Calculated properties

When Si-N bond breaking by H2O (NH₃-assisted, aqueous, Si3N4 cluster model Si(NHSiH₃)₃-NH₂) (with 3 extra explicit water molecules and 1 M etchant, via an associative route) is calculated with PBE0-D3(BJ)/SMD//B3LYP-D4 (remark: this method missed its lab check; the change with temperature is unreliable; ωB97M-V's Si-N barriers are far below those from measured etch rates), the log₁₀(k_TST/s⁻¹) per bond (80 °C, [etchant] = 1 M) is 1.9.

We ran ωB97M-V/C-PCM//B3LYP-D4 on the aqueous cleavage of the Si-C bond of SiF3-CH3 (a cluster model of a low-k organosilicate) by OH⁻ (4 further explicit waters, etchant at 1 mol/L, associative path) (remark: this method missed its lab check; the change with temperature is unreliable) and found that its log₁₀(k_TST/s⁻¹) per bond (80 °C, [etchant] = 1 M) is -7.4.